DFT results

Compound & System & Functional & Remark & Ionization potential (IP) [eV] \\
\hline
YTeI & 2D form, in the BiTeI lattice & HSE06 & doubtful & 6.76 \\
gallium selenide & 2D form & PBEsol & - & 5.85 \\
ordered In0.5Ga0.5S0.5Se0.5 & 2D form, biaxial strain ε_∥ = +1.5% & HSE06 & - & 6.49 \\
MoSTe & sheet, +1% uniaxial strain along a shortest lattice vector & r2SCAN & doubtful & 6.00 \\
yttrium iodide & 2D form, in the SbI3 lattice & HSE06 & - & 7.28 \\
MnCdCl4 (manganese cadmium chloride) & 2D form & HSE06 & - & 7.83 \\
GeP & sheet & PW91 & - & 5.60 \\
SnPt3S2Se6 & sheet, +0.8% uniaxial strain along a shortest lattice vector & RPBE & - & 5.40 \\
SnCdSSe & 2D form & LAK & doubtful & 4.09 \\
BiSb3Se2Te4 & 2D form, uniaxially strained in-plane by +1.6%, normal to a shortest lattice vector, remaining dimensions unchanged & PBEsol & - & 5.06 \\
ordered In0.75Ga0.25Se0.75S0.25 & 2D form, biaxial strain ε_∥ = +0.75% & PBEsol & - & 5.99 \\
germanium selenide & 2D form & LDA & - & 4.40 \\
Sc2Se2Te & sheet, on the lattice of Ga2Se2Te & PBE & - & 5.23 \\
ordered Hf0.5Zr0.5Se2 & 2D form, biaxial strain ε_∥ = +3% & r2SCAN & - & 6.20 \\
FeCl3 & sheet & LDA & - & 6.97 \\
BiSb3S6 & 2D form & revPBE & doubtful & 5.20 \\
Sn3MgO4 (tin magnesium oxide) & 2D form & PBE+D3(BJ) & doubtful & 4.69 \\
ordered AsSbS1.5Te1.5 & 2D form & PBE & - & 4.59 \\
Sn2PtS3Se3 & sheet & rVV10 & doubtful & 5.75 \\
PtZrSSe3 & 2D form, biaxial strain ε_∥ = -1.5% & PBE & doubtful & 5.32 \\
lead chloride & 2D form & LDA & - & 7.33 \\
arsenic trisulfide & 2D form, uniaxial strain ε_yy = +2%, y in-plane and ⊥ shortest lattice vector & PBEsol+D3(BJ) & - & 5.65 \\
ordered W0.75Mo0.25S1.75Te0.25 & 2D form, biaxial strain ε_∥ = +2.4% & revTPSS & doubtful & 5.17 \\
tin monoxide & 2D form, biaxial strain ε_∥ = +6% & PBEsol & - & 5.07 \\
ZrS2 & sheet & WC & - & 6.38 \\
ordered W0.5Mo0.5Se0.5STe0.5 & 2D form, uniaxial strain ε_xx = +1.6%, x ∥ shortest lattice vector & PBE & doubtful & 5.74 \\
vanadium(III) oxybromide & 2D form & r2SCAN & - & 5.55 \\
indium monosulfide & 2D form, uniaxial strain ε_xx = +1.2%, x ∥ shortest lattice vector & r2SCAN & - & 6.65 \\
ordered W0.5Mo0.5S2 & 2D form & PBEsol & - & 5.86 \\
CuI & sheet, -3% uniaxial strain in its plane, at right angles to a shortest lattice vector & HSEsol & - & 5.69 \\
ZrSSe & sheet & PBE & - & 5.84 \\
ordered In0.5Ga0.5Se & 2D form, biaxial strain ε_∥ = -1.5% & rev-vdW-DF2 & doubtful & 6.21 \\